amorphous HfO2 with 6.7 OH/nm², inhibitor layer of benzoic acid (bound by PhCOOH + OH* → C7H5O2* + H2O), in-plane cell area 1.19 nm² by optB88-vdW//r2SCAN+rVV10 (remark: r2SCAN+rVV10 missed its lab check on layers' densities and losses; one patch of a glass that a learned potential made) => ΔE per molecule added, θ = 0 → 0.8 nm⁻² -0.71 eV